Calculated properties

We ran r2SCAN+rVV10 on F<sub>2</sub>N<sub>4</sub>Y<sub>5</sub> (P-3m1) and found that its K<sub>0</sub> is 143 GPa.